With PBE0-D3(BJ)//ωB97X-D3(BJ), we obtain for the gas-phase dissociative electron attachment e⁻ + GaMe2(nBu) → GaMe(nBu)⁻ + CH3 (remark: not checked against measurements) a 0 K thermochemical threshold energy of 2.17 eV.
With r²SCAN molecular dynamics, we obtain for the recoil ejection of NH2 from the surface of amorphous Si2N2O with 1.7 NH2, 3.4 OH and 3.4 NH per nm² (1.18 nm² cell, 0 K, one simulation of a 5.7 eV kick along the outward normal to the whole NH2 unit, which is anchored by 1 N-Si bond and whose N sits 0.66 Å below the top atom) (remark: a learned potential made the glass) a maximum retarding force on the recoiling NH2 fragment of 4.58 eV/Å, a Δz of NH2 at F_max of 0.440 Å, a θ of ejected NH2 (from the normal, on clearing the surface) of 23 degrees, a lateral kinetic energy of NH2 as it clears the surface of 0.04 eV, a kinetic energy of NH2 in its center-of-mass frame as it clears the surface of 0.08 eV and an E_kin of the slab at the instant the ejected NH2 clears the surface of 0.24 eV.
With DD-r²SCAN, we obtain for Hf-site Cd (CdHf) in m-hafnium oxide (total spin moment of 1 μB in the +1 charge state and 0 μB in the 0 charge state) (remark: the same atoms are lower as another defect; the host also self-traps holes; such values missed their lab check) a vertical photoionization energy for hole emission from charge state +1 of 2.47 eV.
With B2GP-PLYP-D3(BJ)//ωB97X-D3(BJ), we obtain for the gas-phase dissociative ionization e⁻ + Ni(OH)(Me-amd) → Ni(OH)⁺ + Me-amd + 2 e⁻ (Me-amd: N,N'-dimethylacetamidinato) (remark: not checked against measurements) a 0 K thermochemical threshold energy of 12.26 eV.